Calculated properties

BaSr7MnTi7O24 in #160 | r²SCAN+U | d ln μ/d ln V of the magnetic moment μ 0.43 | modulus of hydrostatic compression 174 GPa
TiVCu in P4/nmm | DFT-r2SCAN | d ln μ/d ln V of the magnetic moment μ 7.13 | modulus of hydrostatic compression 122 GPa